Computed values

4H-SiC, Be(Si)–Ti(Si) pair, most stable geometry for each charge state by HSE06 (remark: not checked against measurements) -> transition level above the valence band top at a hydrostatic volume change of -1.5% (-1/-2) 1.077 eV, transition level above the valence band top at a hydrostatic volume change of +1.5% (-1/-2) 1.094 eV, transition level above the valence band top at -2% biaxial strain in the (001) plane (-1/-2) 1.047 eV, transition level above the valence band top at +2% biaxial strain in the (001) plane (-1/-2) 0.988 eV, transition level above the valence band top at -1% strain under uniaxial stress along [100] in the most favourable orientation (-1/-2) 1.034 eV, transition level above the valence band top at +1% strain under uniaxial stress along [100] in the most favourable orientation (-1/-2) 1.044 eV
wurtzite AlN [P63mc], S(N)–S(N) pair, most stable geometry for each charge state by HSE06 (remark: the pair may not be bound; its two charges lie on unlike sites or axes; not checked against measurements) -> transition level above the valence band top at a hydrostatic volume change of -1.5% (+1/0) 5.056 eV, transition level above the valence band top at a hydrostatic volume change of +1.5% (+1/0) 4.992 eV, transition level above the valence band top at -2% biaxial strain in the (001) plane (+1/0) 5.122 eV, transition level above the valence band top at +2% biaxial strain in the (001) plane (+1/0) 4.851 eV, transition level above the valence band top at -1% strain under uniaxial stress along [100] in the most favourable orientation (+1/0) 5.024 eV, transition level above the valence band top at +1% strain under uniaxial stress along [100] in the most favourable orientation (+1/0) 4.960 eV